DFT results

Task: estimate the harmonic transition-state theory on RPBE//rev-vdW-DF2 result for the dissociation of adsorbed O$_3$ into adsorbed O$_2$ and O on C$_2$H$_5$-precovered Ru(0001) (2.9 C$_2$H$_5$ per nm²) (1.02 nm² surface supercell) (remark: an adsorbed state may be short-lived; it may split as it lands; the layer rearranges into a higher form than its reference, and a lower one may exist; the search may have missed a lower arrangement of the layer; no saddle, as the path falls straight to the products; may be too fast, as any rise to the separated fragments isn't counted; a reactant or product has no intact minimum).
Answer: log₁₀(k_−1/s⁻¹), reverse step, per site with θ = 1 for each reacting adsorbate, T = 300 °C -14.6